Computed values

DFT-HSE06 run on YbCaSe2 (space group R-3m), temperature: 300 finished: c-axis κ_l at T = 300 K obtained by solving the BTE at the HSE06 level = 3.63 W m⁻¹ K⁻¹
DFT-HSE06 run on Cu2CeSrO4 (space group C2/m), temperature: 300, grain: 50 finished: c-axis κ_l at T = 300 K obtained by solving the BTE at the HSE06 level = 8.50 W m⁻¹ K⁻¹, proportion of κ_lat remaining with grain-boundary scattering in 50 nm grains at 300 K (HSE06 hybrid functional) = 39 %
DFT-HSE06 run on AlC2P (space group I-42d), temperature: 300 finished: c-axis κ_l at T = 300 K obtained by solving the BTE at the HSE06 level = 234.77 W m⁻¹ K⁻¹
DFT-HSE06 run on SnGa5KP6 (space group P3m1), temperature: 300 finished: c-axis κ_l at T = 300 K obtained by solving the BTE at the HSE06 level = 2.77 W m⁻¹ K⁻¹
DFT-HSE06 run on ZnCoRhO4 (space group Imma), temperature: 300 finished: c-axis κ_l at T = 300 K obtained by solving the BTE at the HSE06 level = 52.16 W m⁻¹ K⁻¹
DFT-HSE06 run on zeta-V2O5, temperature: 300 finished: c-axis κ_l at T = 300 K obtained by solving the BTE at the HSE06 level = 3.69 W m⁻¹ K⁻¹; vs observed: V2O5 (Pmmn): thermal conductivity 4.4 W/(m K) (298 K)
DFT-HSE06 run on ordered InAs0.25P0.75 (space group P-43m), temperature: 300 finished: c-axis κ_l at T = 300 K obtained by solving the BTE at the HSE06 level = 48.48 W m⁻¹ K⁻¹
DFT-HSE06 run on K5CuO4 (space group Cc), temperature: 300 finished: c-axis κ_l at T = 300 K obtained by solving the BTE at the HSE06 level = 0.87 W m⁻¹ K⁻¹
DFT-HSE06 run on Al2HgSiAs4 (space group Pmn21), temperature: 300, grain: 50 finished: c-axis κ_l at T = 300 K obtained by solving the BTE at the HSE06 level = 6.86 W m⁻¹ K⁻¹, proportion of κ_lat remaining with grain-boundary scattering in 50 nm grains at 300 K (HSE06 hybrid functional) = 37 %
DFT-HSE06 run on SnAl2Ga2O8 (space group C2/m), temperature: 300 finished: c-axis κ_l at T = 300 K obtained by solving the BTE at the HSE06 level = 15.77 W m⁻¹ K⁻¹, HSE06 isotope effect P = κ_pure/κ_nat − 1 on the lattice thermal conductivity at 300 K = 2.1 %
DFT-HSE06 run on ZnGeN2 (space group I-42d), temperature: 300, grain: 20 finished: c-axis κ_l at T = 300 K obtained by solving the BTE at the HSE06 level = 70.49 W m⁻¹ K⁻¹
DFT-HSE06 run on chalcopyrite ZnGeAs2, temperature: 300 finished: c-axis κ_l at T = 300 K obtained by solving the BTE at the HSE06 level = 19.93 W m⁻¹ K⁻¹; vs observed: thermal conductivity 11.3 W/(m K) (298 K)
DFT-HSE06 run on Ir2SrO4 (space group P21/m), temperature: 300 finished: c-axis κ_l at T = 300 K obtained by solving the BTE at the HSE06 level = 9.08 W m⁻¹ K⁻¹
DFT-HSE06 run on Pt2LaLiO4 (space group P42/mmc), temperature: 300 finished: c-axis κ_l at T = 300 K obtained by solving the BTE at the HSE06 level = 13.63 W m⁻¹ K⁻¹
DFT-HSE06 run on Ta2Hf2O9 (space group P2/m), temperature: 300, grain: 20 finished: c-axis κ_l at T = 300 K obtained by solving the BTE at the HSE06 level = 5.67 W m⁻¹ K⁻¹
DFT-HSE06 run on Ga3La2KGeAs4O2 (space group P21/m), temperature: 300 finished: c-axis κ_l at T = 300 K obtained by solving the BTE at the HSE06 level = 2.13 W m⁻¹ K⁻¹
DFT-HSE06 run on V2Ca3O8 (space group C2/c), temperature: 300 finished: c-axis κ_l at T = 300 K obtained by solving the BTE at the HSE06 level = 1.93 W m⁻¹ K⁻¹; vs observed: V2Ca3O8 (R3c): thermal conductivity 0.014 W/(cm K), or 1.4 W/(m K) (single crystal)
DFT-HSE06 run on α-Al2O3 (space group R-3c), temperature: 300, grain: 20 finished: c-axis κ_l at T = 300 K obtained by solving the BTE at the HSE06 level = 38.65 W m⁻¹ K⁻¹; vs observed: thermal conductivity 0.42 W/(cm K), or 42 W/(m K) (sapphire, single crystal, along c)
DFT-HSE06 run on Sr2Si5N8 (space group Cc), temperature: 300 finished: c-axis κ_l at T = 300 K obtained by solving the BTE at the HSE06 level = 10.69 W m⁻¹ K⁻¹
DFT-HSE06 run on CdCu2GeSe2S2 (space group C2), temperature: 300 finished: c-axis κ_l at T = 300 K obtained by solving the BTE at the HSE06 level = 4.05 W m⁻¹ K⁻¹
DFT-HSE06 run on Be5Si2N6 (space group Pmma), temperature: 300 finished: c-axis κ_l at T = 300 K obtained by solving the BTE at the HSE06 level = 71.11 W m⁻¹ K⁻¹
DFT-HSE06 run on orthorhombic-I HfO2, temperature: 300 finished: c-axis κ_l at T = 300 K obtained by solving the BTE at the HSE06 level = 14.73 W m⁻¹ K⁻¹; vs observed: HfO2 (monoclinic, P21/c): thermal conductivity 1.67 W/(m K) (311 K)
DFT-HSE06 run on BaGeSi (space group Pmn21), temperature: 300 finished: c-axis κ_l at T = 300 K obtained by solving the BTE at the HSE06 level = 1.01 W m⁻¹ K⁻¹
DFT-HSE06 run on Sc2MgO4 (space group Fd-3m), temperature: 300 finished: c-axis κ_l at T = 300 K obtained by solving the BTE at the HSE06 level = 23.15 W m⁻¹ K⁻¹
DFT-HSE06 run on SnAu2CdS4 (space group P-42c), temperature: 300 finished: c-axis κ_l at T = 300 K obtained by solving the BTE at the HSE06 level = 1.02 W m⁻¹ K⁻¹
DFT-HSE06 run on AuSbS2 (space group C2/c), temperature: 300 finished: c-axis κ_l at T = 300 K obtained by solving the BTE at the HSE06 level = 0.65 W m⁻¹ K⁻¹
DFT-HSE06 run on C-type Y2O3, temperature: 300 finished: c-axis κ_l at T = 300 K obtained by solving the BTE at the HSE06 level = 12.93 W m⁻¹ K⁻¹; vs observed: thermal conductivity 14 W/(m K) (293 K)
DFT-HSE06 run on CuY3O6 (space group P-1), temperature: 300, grain: 10 finished: c-axis κ_l at T = 300 K obtained by solving the BTE at the HSE06 level = 5.80 W m⁻¹ K⁻¹
DFT-HSE06 run on BeLa2GeO6 (space group C2), temperature: 300 finished: c-axis κ_l at T = 300 K obtained by solving the BTE at the HSE06 level = 15.88 W m⁻¹ K⁻¹
DFT-HSE06 run on Ta3ScS6 (space group R32), temperature: 300 finished: c-axis κ_l at T = 300 K obtained by solving the BTE at the HSE06 level = 12.18 W m⁻¹ K⁻¹